Task: estimate the r²SCAN result for La3Co2Si2N3 in I4/mmm.
Answer: interband ε2 (3 eV) 7.7 and interband ε2 (5 eV) 5.8

Q: What does r²SCAN give for ThSi in Pnma?
A: The width of hyperbolic range is 0.00 eV and the mean interband ε2 from 800 to 2500 nm is 46.

Task: estimate the r²SCAN result for MgCa3O4 in Cmmm, #65.
Answer: field gradient Vzz (Mg) 0.27 ×10²¹ V/m², field gradient's asymmetry (Mg) 0.23, quadrupole coupling size (Mg) 1.32 MHz and highest NQR line (Mg) 0.391 MHz

Q: What does HSE give for C8H6O4 in P-1, #2?
A: The calculated band gap is 3.60 eV.

Q: What does r²SCAN give for NiMnSb2 in P-3m1, #164?
A: The unscreened plasma energy of free electrons is 4.45 eV, the least unscreened plasma energy over polarisations is 3.93 eV, the lowest plasmon is 16.28 eV, the plasmonic quality −ε1/ε2 at 633 nm is 0.34, the sunlight absorbed by an opaque piece is 37 % and the daylight through a 10 nm film is 24 %.

Task: estimate the r2SCAN+rVV10 result for LaBaAsO in Pmc21, #26.
Answer: gap slope with pressure -29.3 meV/GPa, calculated gap slope with log volume 1.38 eV, calculated least direct gap slope with log volume 1.38 eV and hydrostatic bulk modulus 47.1 GPa

Q: What does r²SCAN give for Zr6MgSb2 in P-62m, #189?
A: The plasma frequency is 2.51 eV, the rms Fermi velocity is 2.96 ×10⁵ m/s, the resistivity times mean free path is 23.8 ×10⁻¹⁶ Ω m², the lowest plasma frequency is 1.88 eV, the highest plasma frequency is 3.44 eV and the resistivity times mean free path along best axis is 13.1 ×10⁻¹⁶ Ω m².

Task: estimate the r²SCAN result for Zn3B7O13F in R3c, #161.
Answer: electrons per atom (filled shells, F 2p) 5.8 and band centre from the valence band top (filled shells, F 2p) -3.31 eV

Task: estimate the r²SCAN result for Ca3NiGe3 in C2/m.
Answer: nearest neighbours (Ni–Ge) 2.44 Å, nearest neighbours (Ge–Ge) 2.57 Å and nearest neighbours (Ca–Ge) 2.96 Å

Q: What does r2SCAN shifted to the HSE06 gap give for Cd3SrCs4F12 in Im-3m, #229?
A: The onset of direct absorption at 10 per μm is 7.61 eV, the direct absorption at 589 nm is 0.00 per μm and the efficiency of an ideal solar cell 0.5 μm thick by direct absorption is 0.0 %.

Q: What does r2SCAN+rVV10 give for KAuI2Br2 in P21/c?
A: The quadrupole coupling size (I) is 1359 MHz, the highest NQR line (I) is 407 MHz, the field gradient Vzz (Br) is 56.8 ×10²¹ V/m², the field gradient's asymmetry (Br) is 0.08, the quadrupole coupling size (Br) is 424 MHz and the highest NQR line (Br) is 212 MHz.

Task: estimate the r2SCAN+rVV10 result for CdRbAsCl6 in P312, #149.
Answer: volume 30.3 Å³ per atom

Task: estimate the r²SCAN result for GaCuSc in Pnma, #62.
Answer: states at the Fermi level per eV per atom of its element (Sc 3d) 0.66, states at the Fermi level per eV per atom of its element (Cu 3d) 0.11, states at the Fermi level per eV per atom of its element (Ga 4s) 0.014 and states at the Fermi level per eV per atom of its element (Ga 4p) 0.38

Q: What does r2SCAN+U give for RbFeBP2O9H in P21/c, #14?
A: The nearest neighbours (H–O) is 0.96 Å, the nearest neighbours (B–O) is 1.46 Å, the nearest neighbours (P–O) is 1.52 Å, the nearest neighbours (Fe–O) is 1.95 Å and the nearest neighbours (Rb–O) is 2.93 Å.

Q: What does r2SCAN+U give for Co4TeO8 in P-1?
A: The energy of formation is -1.15 eV per atom.

Q: What does r²SCAN give for Zn15Ni2Y2 in R-3m, #166?
A: The mean Bader basin volume (Y) is 16.2 Å³, the mean Bader basin volume (Ni) is 14.4 Å³ and the mean Bader basin volume (Zn) is 14.9 Å³.

Task: estimate the r²SCAN result for TiCrAgS4 in P2, #3.
Answer: mean Bader charge (Ag) 0.55 e, mean Bader charge (Cr) 1.39 e, mean Bader charge (Ti) 1.87 e and mean Bader charge (S) -0.95 e

Q: What does r2SCAN+rVV10 shifted to the HSE06 gap give for SnPbRb2Br6 in P21/c, #14?
A: The calculated onset above band gap is 0.17 eV, the onset of direct absorption at 10 per μm is 2.99 eV, the direct absorption at 589 nm is 0.00 per μm and the efficiency of an ideal solar cell 0.5 μm thick by direct absorption is 15.6 %.

Task: estimate the r2SCAN+U result for PtNi3O6 in P21/c, #14.
Answer: electrons per atom (filled shells, Ni 3d) 8.1, band centre from the Fermi level (filled shells, Ni 3d) -3.37 eV, electrons per atom (filled shells, Pt 5d) 7.4, band centre from the Fermi level (filled shells, Pt 5d) -4.36 eV, electrons per atom (filled shells, O 2p) 5.0 and band centre from the Fermi level (filled shells, O 2p) -3.79 eV

Task: estimate the r²SCAN result for La2CoNi3P4 in P-4m2.
Answer: net moment 0.16 μB per atom

Task: estimate the r2SCAN+U result for BaNiC2O6 in R-3m, #166.
Answer: electron density of states mass 7.4 m_e, effective density of conduction states at 300 K 5e+20 per cm³, distance to the next conduction band of its spin 0.26 eV, hole mass 2.0 m_e, hole density of states mass 2.4 m_e and effective density of valence states at 300 K 9.4e+19 per cm³

Q: What does r2SCAN+U give for PuBiNa2O6 in R3, #146?
A: The electrons per atom (filled shells, Bi 6s) is 1.7, the band centre from the valence band top (filled shells, Bi 6s) is -8.37 eV, the electrons per atom (filled shells, Bi 6p) is 1.2, the band centre from the valence band top (filled shells, Bi 6p) is -4.40 eV, the electrons per atom (filled shells, Pu 6d) is 1.7 and the band centre from the valence band top (filled shells, Pu 6d) is -3.97 eV.

Q: What does r2SCAN shifted to the HSE06 gap + SOC give for Mg3Yb4H14 in P-62m, #189?
A: The refractive index at long wavelengths is 2.61, the electronic permittivity is 6.82, the refractive index at 589 nm is 3.89, the birefringence at long wavelengths is 0.054, the birefringence at 589 nm is 0.179 and the onset of direct absorption at 1 per μm is 2.05 eV.

Task: estimate the r²SCAN result for La2MgAu3Sn4 in P-4m2.
Answer: states at Fermi level with spin-orbit coupling 0.34 per eV per atom

Task: estimate the r²SCAN result for MnAs4 in C2/m, #12.
Answer: plasma frequency 2.56 eV, rms Fermi velocity 3.85 ×10⁵ m/s, resistivity times mean free path 33.0 ×10⁻¹⁶ Ω m², lowest plasma frequency 1.17 eV, highest plasma frequency 3.42 eV and resistivity times mean free path along best axis 19.0 ×10⁻¹⁶ Ω m²

Task: estimate the r2SCAN+rVV10 result for In2LaBa2Sb4 in C2/m, #12.
Answer: nearest neighbours (In–Sb) 2.84 Å, nearest neighbours (La–Sb) 3.28 Å and nearest neighbours (Ba–Sb) 3.64 Å

Q: What does r²SCAN give for Rh4Y2Ge3 in Cmce, #64?
A: The states at the Fermi level is 0.45 per eV per atom.

Task: estimate the r²SCAN result for AuPd7 in Fm-3m, #225.
Answer: field gradient Vzz (Au) 0.00 ×10²¹ V/m²

Task: estimate the r2SCAN+rVV10 result for CdSrAsI in R-3m, #166.
Answer: volume 32.2 Å³ per atom

Task: estimate the r²SCAN result for NbPuCsO6 in Imma, #74.
Answer: volume 17.3 Å³ per atom

Task: estimate the r2SCAN+U result for ZrInMnF7 in Cmcm, #63.
Answer: gap slope with pressure -52.3 meV/GPa, calculated gap slope with log volume 3.50 eV, log moment slope with log volume 0.01 and hydrostatic bulk modulus 67.0 GPa

Q: What does r2SCAN+U give for VFeMg6O8 in Cmmm, #65?
A: The calculated band gap is 1.85 eV.